WC gives trigonal Ba2OTe (P3m1) (remark: doubtful) a harmonic mean of the directional hole effective masses of 1.262 m0.
DFT-PBEsol predicts that orthorhombic Al3P2N (Cmc21) has a V/N of 16 Å³ per atom.
As measured, unstrained Zr0.5Ti0.5O2 (orthorhombic, Pbcn) has a density of 5.06 g/cm³. DFT-PBEsol gives monoclinic ordered Zr0.5Ti0.5O2 (P2/c) (+2.4% isotropic strain within the (001) plane) a lattice constant a of 5.608 Å, a b-axis length of 5.626 Å, a c of 5.642 Å, a calculated density of 4.335 g cm⁻³, a nearest-neighbor distance averaged over all atoms of 1.981 Å and a distance from zirconium to the closest atom in its first coordination shell of 2.072 Å.
PET-OMAD-S (machine-learned potential) predicts that cubic CSi7 (P-43m) has a formation enthalpy of 0.1 eV/atom.
DFT-PBEsol gives rhombohedral Cs4MgAs2Cl12 (R-3m) ((10-10) in-plane biaxial strain of +1%, no out-of-plane cell relaxation) a total energy per atom referenced to zero strain of 0.435 meV/atom and an average in-plane stress (tensile positive) of 0.353 GPa.
PET-OMat-S (machine-learned potential) gives tetragonal Nb2MoRu9 (P4/mmm) a bulk modulus of 262 GPa.
Measurements on SiC (R3m) find a = 3.073, c = 52.78 Å (21R (ccchcch stacking), hexagonal axes). Measurements on SiC (phase not stated) find a density of 3.2 g/cm³ (fiber). DFT-PBEsol predicts that 21R-carborundum (R3m) has a calculated density of 3.216 g cm⁻³, a nearest-neighbor distance averaged over all atoms of 1.886 Å, a lattice constant a of 3.081 Å, a c of 52.90 Å and a shortest interatomic distance involving Si of 1.886 Å.
rigid-ion Morse (force field) gives tetragonal ordered BaZr0.5Ti0.5O3 (P4/mmm) ([110] axis strained by +1.5%, remaining dimensions unchanged) a total energy per atom referenced to zero strain of 2.828 meV/atom and a uniaxial stress (tension positive) of 4.291 GPa.